compound; space group; case; functional; remark; result
AlV₃; #123; Ta at the vanadium position (9-fold site), 16.7% Ta substitution; mTASK; -; N(E) within ~0.4 eV of EF 0.693 states/eV per atom
Co₈PdS₈; #139; Sn at the Co position, 1 out of 16; PBEsol; -; N(E) within ~0.4 eV of EF 0.612 states/eV per atom
SrCo2N2; I4/mcm; -; PBEsol; doubtful: the cell is unstable against strain in DFT; "c11 244.2 GPa; c12 321.4 GPa; c13 28.61 GPa; c33 86.40 GPa; c44 12.17 GPa"
Cu₂HfRb₂Te₄; #12; -; LDA; -; N(E) within ~0.4 eV of EF 0.147 states/eV per atom
Cu₃Ni₂Pt; #166; -; PBEsol; -; lowest q = 0 optical phonon frequency ν_opt (minus sign if imaginary) 78.17 cm-1
Mn₂Pt₅Zn; -; (100) film, film thickness ~8 Å, {110}-oriented with respect to the parent cubic axes, V in place of the outermost Mn; r2SCAN; -; "N(E) within ~0.2 eV of EF 0.547 states/eV per atom; near-EF spin polarization 27.04 %; highest spin moment of any atom 4.166 μ_B"
ordered Ge₀.₅Si₀.₅O₂; #14; -; HSE06@PBE; -; calculated Eg (direct) 5.101 eV
InSbSn; #156; (112̄0) face, film thickness 6.4 Å; LDA; doubtful: it includes the strain energy of another functional's geometry; surface energy γ 0.5 J/m2
BaF₆NiSr; #156; -; SCAN+rVV10; -; ΔEf -3.6 eV per atom
AgH₄Tl₃; #44; -; EV93; -; CBM effective mass 0.36 m_0
MoS₂Se₂Ta; #10; sheet, layer number N = 1; HSE06+D3(BJ); -; N(E) within ~0.2 eV of EF 0.261 states/eV per atom
CaIn₁₂La₃; #123; neutral vacant La site (site 1 of 2), supercell of 32 atoms; PBEsol; -; N(E) within ~0.4 eV of EF 0.544 states/eV per atom
As₂Au₂SSe; #7; -; HSE06+D3; -; "crystal density 7.996 g/cc; avg. NN distance rNN 2.360 angstrom; lattice parameter along the a axis 5.693 angstrom; unit-cell edge length b 5.872 angstrom; c 8.139 angstrom; interaxial angle β in the conventional cell 91.30 degrees"
ordered ZrSe₁.₅Te₀.₅; #9; -; rev-vdW-DF2; -; N(E) within ~0.4 eV of EF 0.193 states/eV per atom
wolframite-type O₄ScTa; #13; Cu at the Sc position, 1 out of 4; HSE06; -; "lattice parameter along the a axis 4.746 angstrom; unit-cell edge length b 5.649 angstrom; c 5.079 angstrom; average of the 6 shortest interatomic distances from the doping site 2.023 angstrom; atomic volume change ΔΩ/Ω0 -2.344 %"
BiBr₆Rh; #5; sheet, 2 ML; LDA; -; CBM effective mass 1.71 m_0
Ba₄CoGa₈Ni₃; #8; -; PET-OMat-S (machine-learned potential); -; mean atomic volume 23 Å³/atom
FeNiB2; P21/m; (010) surface, 9.0 Å film; PBEsol; -; electron work function 5.1 eV
AlB2-type B₂V; -; Hf at the vanadium position, 1 out of 8; r2SCAN; -; "lattice parameter along the a axis 3.006 angstrom; c 3.085 angstrom; average of the 12 shortest interatomic distances from the doping site 2.365 angstrom; atomic volume change ΔΩ/Ω0 3.821 %"
S₇SeSn₂Zr₂; #6; sheet, 2 ML; GW (G0W0 from PBEsol); -; calculated Eg (direct) 1.250 eV
Ba₂O₆SnTi; #225; neutral interstitial Ti, supercell of 40 atoms; HLE16; doubtful; net spin magnetisation per cell 0.063 μ_B
WNi2Co; Ama2; -; HSE06; doubtful: the cells may be in different spin or electronic states, so their differences needn't come from the stated change; N(E) within ~0.4 eV of EF 0.460 states/eV per atom
Ga₂InN₃; #31; Sn at the In position, 1 out of 4; HSE06; doubtful: it includes the strain energy of another functional's geometry; substitution energy 1.2 eV
RhF3; Fd-3m; neutral Rh vacancy, 32-atom cell, F-rich; LDA; doubtful: it includes the strain energy of another functional's geometry; formation enthalpy -3.0 eV